DFT results

Q: What does spin-polarised G0W0@r2SCAN give for delafossite CuFeO2 (R-3m)?
A: The margin from the conduction edge up to the lowest empty d level by G0W0 from r2SCAN is 0.00 eV.

Task: estimate the spin-polarised G0W0@r2SCAN result for FeCrTeO6 (P42nm).
Answer: margin from the conduction edge up to the lowest empty d level by G0W0 from r2SCAN 0.00 eV

Task: estimate the spin-polarised G0W0@r2SCAN result for YMoO3 (Pnma) (start: r²SCAN).
Answer: margin from the conduction edge up to the lowest empty d level by G0W0 from r2SCAN 0.00 eV

Task: estimate the spin-polarised G0W0@r2SCAN result for SrV2O5 (Pmmn) (start: r²SCAN).
Answer: margin from the conduction edge up to the lowest empty d level by G0W0 from r2SCAN 0.00 eV